Calculated properties

Crystal & Space group & System & Functional & E_f [eV atom⁻¹] \\
\hline
YZn₂Ga₂ & P4/nmm, no. 129 & - & r²SCAN & -0.5 \\
ZnHg₂TeSe₂ & Cmc2₁, no. 36 & - & PBEsol & -0.3 \\
LiHg₂InSe₂S₂ & C2, no. 5 & superlattice, 1/1 stacking & r²SCAN & -0.7 \\
CaCdP & C2/m, no. 12 & - & PET-OMat-S (machine-learned potential) & -0.7 \\